triclinic Ge3PO4F3 in P1, triclinic; SevenNet-l3i5 (machine-learned potential); shear modulus (Hill average): 7.19 GPa; Young's modulus (Hill average): 17.25 GPa; Poisson's ratio (Hill average): 0.199